[DFT-r2SCAN] RbN3 in P4/mmm, tetragonal, +3% biaxial strain in the (100) plane, other dimensions held: mean distance to the closest neighbouring atom = 1.680 Å, shortest bond length from N to its first coordination sphere = 1.183 Å, maximum distance from N to its first-shell neighbors = 1.183 Å